DFT-r2SCAN predicts that the (N_i–N_i) defect complex in 4H-SiC (4H structure, charge state -2, at the carbon site coordinated by 4 silicon atoms at 1.88 to 1.90 Å) (remark: such values missed their lab check) has an initial-state ΔBE(C 1s) vs. defect-free crystal (single atom at r = 0.9 Å from defect center) of 0.13 eV, an initial-state ΔBE(Si 2p) vs. defect-free crystal (single atom at r = 1.4 Å from defect center) of -1.30 eV, an initial-state ΔBE(Si 2p) vs. defect-free crystal (single atom at r = 2.3 Å from defect center) of -1.20 eV, an initial-state ΔBE(Si 2p) vs. defect-free crystal (single atom at r = 2.4 Å from defect center) of -1.20 eV, an initial-state ΔBE(C 1s) vs. defect-free crystal (single atom at r = 2.5 Å from defect center) of -1.61 eV and an initial-state ΔBE(C 1s) vs. defect-free crystal (single atom at r = 2.6 Å from defect center) of -1.60 eV.